Crystal & Space group & Method & Remark & Result \\
\hline
Cs2CoO3 & Cmcm & r2SCAN+U & - & largest atomic moment 2.84 μB; magnetisation 0.00 T; lead of parallel spins over the best other order -296 meV per magnetic atom \\
tetragonal HfSiTe & No. 129 & isotropic Eliashberg theory in PBEsol & - & superconducting temperature by isotropic Eliashberg theory 0.0 K \\
orthorhombic SnPtS & No. 29 & r2SCAN+rVV10 & - & volume 19 Å³/atom \\
cubic PoO$_{2}$ & No. 225 & HSE06 & - & theoretical band gap 2.6 eV \\
Li2CuP2 & I-4m2 & r2SCAN & - & net magnetic moment 0.0 μB/atom \\
Ra2SrF6 & P-62m & HSE06 & - & net magnetic moment 0.0 μB/atom \\
Hf2Se3S3 & Pm & r2SCAN+D4 & - & density-of-states mass of the electrons 1.76 mₑ; electrons' least distance to the next band, among the states near their edge 0.48 eV; electron mass in the lightest direction 0.10 mₑ; electron mass in the heaviest direction 34.31 mₑ; electrons' distance to the next band at their edge 0.52 eV; density-of-states mass of the holes 3.80 mₑ \\
KZnScSe3 & P21/m & r2SCAN+rVV10 & - & net magnetic moment 0.0 μB/atom \\
orthorhombic TiPbO$_{3}$ & No. 38 & DD-r2SCANH with spin-orbit coupling & - & theoretical band gap 3.5 eV \\
orthorhombic LuNaKF$_{5}$ & No. 20 & r2SCAN+rVV10 & without LO-TO splitting & highest zone-center phonon frequency 480 cm-1 \\
tetragonal RuCaBH & No. 129 & r2SCAN & - & theoretical band gap 0.0 eV \\
Li2MgHg & Fm-3m & r2SCAN & - & volume 18 Å³/atom \\